Simulation summary

* near-interface V_O, SiO2 on the polar faces of GaN, 6.1 Å into the amorphous SiO2 from interface 1, the Ga face, (0001), of GaN against SiO2, total charge 0, reaction: Si-Si + a free H atom → Si• + H-Si, or a bridge of H: HISS (remark: one path at one site in one model; the start is hardly a minimum; not checked against measurements) activation energy of the forward reaction 0.02 eV, reaction energy ΔEr (EFS − EIS) -2.23 eV
* AlN(0001) with 0.75 F per top-layer Al atom, surface Al atom (bonded to 3 N, and to P of the adsorbate; 1.7 Å below the adsorbate-free surface's top heavy atom) beside intact adsorbed PH3, surface concentration Γ = 1.00 nm⁻²: PBEsol ΔSCF on r2SCAN+rVV10 geometries (remark: its lab check passed, but had no case like this; the slab has an unscreened polarization field; the slab's own field lowers the top's lines by roughly 0.55 eV against the substrate's; a bond of the surface opens) Al 2p3/2 core-level shift with respect to the substrate line 0.02 eV